DFT results

TiNi3Al4 (I4/mmm) by HSEsol → DOS near E_F (about ±0.2 eV) 0.325 states/eV per atom, electron spin polarization in an energy window around E_F -27.56 %, largest atomic spin magnetic moment 0.975 μB
Pd2TmSi2 (I4/mmm) by HSE → DOS near E_F (about ±0.2 eV) 0.904 states/eV per atom, electron spin polarization in an energy window around E_F -52.94 %, largest atomic spin magnetic moment 1.278 μB
TiHf2Te6 (R-3), nanosheet, 1 layer by rVV10 (remark: doubtful: the k-mesh, or the interpolation on it, may be too coarse) → DOS near E_F (about ±0.2 eV) 0.465 states/eV per atom
Co2Fe2Mn3 (R-3m), (11-20) facet, 4.8 Å film by GGA-PBEsol (remark: doubtful) → DOS near E_F (about ±0.2 eV) 1.657 states/eV per atom